Simulation summary

ordered GaSb0.875P0.125 [No. 156] by vdW-DF2 => heat of formation -0.2 eV atom⁻¹
Sc5Sb4Se [Immm] by HSE06 (remark: doubtful: it includes the strain energy of another functional's geometry) => heat of formation -1.3 eV atom⁻¹